Calculated properties

r2SCAN ΔSCF on r2SCAN+rVV10 geometries gives a surface Mo atom (bonded to O and 10 Mo, and to O of the adsorbate; 1.0 Å below the adsorbate-free surface's top heavy atom) beside reacted Hf(MeCp)2Me(OMe) (split into C13H17HfO (on Mo and O) and CH3 (on Mo)) on Mo(110), with half a layer of O in threefold hollows (2×1) (coverage 0.55 per nm²) (remark: its lab check passed, but had no case like this; other products may be lower) a BE(Mo 3d5/2) relative to the Fermi edge with single-line experimental calibration of 228.11 eV, a Mo 3d5/2 CLS relative to the substrate component of 0.22 eV, an initial-state part of BE(Mo 3d5/2) − BE(substrate Mo 3d5/2) of 0.38 eV and a Mo 3d5/2 XPS shift due to final-state effects, measured from the substrate's own peak of -0.16 eV.